Simulation summary

Task: estimate the DFT-PBEsol result for GeSnSi₄N₈ (space group P1, No. 1).
Answer: volume 10.7 Å³/atom

Task: estimate the DFT-PBE result for PtFeNi2 (space group R3m).
Answer: net magnetic moment 1.07 μB/atom